DFT results

We ran DFT (PBE) on Pt3 Se4 Te2 (space group C2/m, #12) and found that its average volume per atom is 23.4 Å^3/atom.